Calculated properties

monoclinic Sm₇Hg₆Si₂ (P2/m, #10) by DFT-PBEsol => Hubbard-I promotion energy of an f electron into empty conduction states 5.4 eV
tetragonal Sm₂MgSi₂ (P4/mbm, #127) by DFT-PBEsol => Hubbard-I promotion energy of an f electron into empty conduction states 5.3 eV
tetragonal SmScSb (I4/mmm, #139) by DFT-PBEsol => Hubbard-I promotion energy of an f electron into empty conduction states 5.6 eV
orthorhombic Sm₄Tl₃Si₂ (Cmmm, #65) by DFT-PBEsol => Hubbard-I promotion energy of an f electron into empty conduction states 5.5 eV